Calculated properties

- C diffusion along the coincidence interface of Ir(111) with Ti-terminated TiN(111), matched at 16:13 surface cells, rotated by 13.9°, TiN strained by 0.8% and 0.8%: RPBE (remark: the same calculation in r2SCAN missed its lab check; an idealized interface) energy of the C interstitial relative to the lowest-energy C configuration there 0.00 eV